According to PBEsol on rescaled r2SCAN geometries, H trapped at a vacancy of Ti in Ti₃SiC₂ (titanium silicon carbide) [P6₃/mmc, No. 194] (the lowest of the inequivalent Ti sites) (remark: not checked against measurements; the lone vacancy reconstructs, with one Si atom moved from its own site to a site of Ti) has a log₁₀ cv for 50% H trapping at 100 °C (cv in vacancies per host atom) of -15.3, a log₁₀ cv for 50% H trapping at 400 °C (cv in vacancies per host atom) of -8.4 and a log₁₀ cv for 50% H trapping at 800 °C (cv in vacancies per host atom) of -5.1.